crystal  space group  functional  E_form [eV atom⁻¹]
Sc₄PtAuAg₆ intermetallic  #107  HSE  -0.53